r2SCAN-D4//ωB97X-D3(BJ) gives the reactant complex of the gas-phase protolysis TaF5 + H2O2 → Ta(OOH)F4 + HF (singlet) (remark: not checked against measurements) an enthalpy at 298 K with respect to the infinitely separated reactants of -81.5 kJ/mol.
r2SCAN-D4//ωB97X-D3(BJ) gives the product complex of the gas-phase ligand exchange CrO2Cl2 + AlH3 → CrH(O)2Cl + AlH2Cl (singlet) (remark: not checked against measurements) an enthalpy at 298 K with respect to the infinitely separated reactants of -192.0 kJ/mol.
ωB97M-V//ωB97X-D3(BJ) predicts that the product complex for the gas-phase ligand-exchange reaction GeH4 + AlCl3 → GeH3Cl + AlHCl2 (total electron spin 0) (remark: not checked against measurements) has an enthalpy at 298 K with respect to the infinitely separated reactants of 23.8 kJ/mol.
ωB97M-V//ωB97X-D3(BJ) gives an intermediate in the gas-phase ligand-exchange reaction RhCl(CO)2 + AlI3 → RhI(CO)2 + AlClI2 (in the singlet state, with the new bonds and those yet to be cleaved) (remark: not checked against measurements) an enthalpy at 298 K with respect to the infinitely separated reactants of -208.2 kJ/mol.
PBE0-D3(BJ)//ωB97X-D3(BJ) predicts that the reactant complex of the gas-phase reaction CoCp(CO) + HOSiH2OSiH2OH → CoH(OSiH2OSiH2OH)Cp(CO) (triplet; second reactant: a molecular model of a pair of neighbouring silanols; surface modeled: silica) (remark: not checked against measurements) has an enthalpy at 298 K with respect to the infinitely separated reactants of -47.7 kJ/mol.
r2SCAN-D4//ωB97X-D3(BJ) gives an intermediate of the gas-phase ligand exchange Ru(Me-amd)2(CO)2 + Al(CH3)3 → Ru(Me-amd)(CH3)(CO)2 + Al(Me-amd)(CH3)2 (singlet, with both the old and the new bonds; Me-amd: N,N'-dimethylacetamidinate) (remark: not checked against measurements) an enthalpy at 298 K with respect to the infinitely separated reactants of -82.2 kJ/mol.
ωB97M-V//ωB97X-D3(BJ) gives the product complex for the gas-phase ligand-exchange reaction NbF5 + AlCl3 → NbClF4 + AlCl2F (total electron spin 0) (remark: not checked against measurements) an enthalpy at 298 K with respect to the infinitely separated reactants of -135.0 kJ/mol.
PW6B95-D3(BJ)//ωB97X-D3(BJ) gives the product complex of the gas-phase protolysis Rh(Me-amd)(CO)2 + HCOOH → Rh(HCOO)(CO)2 + HMe-amd (singlet; HMe-amd: N,N'-dimethylacetamidine, Me-amd: N,N'-dimethylacetamidinate) (remark: not checked against measurements) an enthalpy at 298 K with respect to the infinitely separated reactants of -91.2 kJ/mol.